DFT results

Within r²SCAN+rVV10, intermetallic CsRbPt (F-43m, cubic) is found to have a density of 5.60 g/cm³, an E_compound − E_competing phases of 100 meV atom⁻¹ and a cohesive energy of 2.59 eV atom⁻¹.